r2SCAN run on Co4ScSb2 (No. 136) finished: mean Bader basin volume (Sc) = 11.7 Å³, mean Bader basin volume (Co) = 12.7 Å³, mean Bader basin volume (Sb) = 23.5 Å³
r2SCAN run on In3RhMg3 (No. 194) finished: mean Bader basin volume (Mg) = 6.8 Å³, mean Bader basin volume (Rh) = 37.5 Å³, mean Bader basin volume (In) = 29.0 Å³
r2SCAN+U+rVV10 run on Fe2NiCl8 (No. 12) finished: mean Bader basin volume (Ni) = 10.2 Å³, mean Bader basin volume (Fe) = 11.1 Å³, mean Bader basin volume (Cl) = 29.8 Å³
r2SCAN run on Ag2ScLa (No. 123) finished: mean Bader basin volume (La) = 24.9 Å³, mean Bader basin volume (Sc) = 12.2 Å³, mean Bader basin volume (Ag) = 28.1 Å³
r2SCAN run on MoB3 (R-3m) finished: mean Bader basin volume (Mo) = 11.5 Å³, mean Bader basin volume (B) = 8.3 Å³
r2SCAN run on Pt2Ba6N (No. 14) finished: mean Bader basin volume (Ba) = 36.3 Å³, mean Bader basin volume (Pt) = 46.4 Å³, mean Bader basin volume (N) = 19.3 Å³
r2SCAN run on CuPd3Ba2Sb4 (No. 115) finished: mean Bader basin volume (Ba) = 26.0 Å³, mean Bader basin volume (Pd) = 22.3 Å³, mean Bader basin volume (Cu) = 16.9 Å³, mean Bader basin volume (Sb) = 27.0 Å³
r2SCAN run on FeCo2Ni (I-4m2) finished: mean Bader basin volume (Fe) = 10.4 Å³, mean Bader basin volume (Co) = 11.0 Å³, mean Bader basin volume (Ni) = 11.3 Å³
r2SCAN+rVV10 run on NpHg2AgO6 (No. 2) finished: mean Bader basin volume (Ag) = 17.7 Å³, mean Bader basin volume (Hg) = 19.6 Å³, mean Bader basin volume (Np) = 13.3 Å³, mean Bader basin volume (O) = 13.0 Å³
r2SCAN run on Co2MgP (No. 62) finished: mean Bader basin volume (Mg) = 5.3 Å³, mean Bader basin volume (Co) = 14.1 Å³, mean Bader basin volume (P) = 16.4 Å³
r2SCAN run on InPF6 (No. 166) finished: mean Bader basin volume (In) = 29.7 Å³, mean Bader basin volume (P) = 2.2 Å³, mean Bader basin volume (F) = 14.6 Å³
r2SCAN+rVV10 run on SnIrCa (No. 129) finished: mean Bader basin volume (Ca) = 14.6 Å³, mean Bader basin volume (Ir) = 23.2 Å³, mean Bader basin volume (Sn) = 30.5 Å³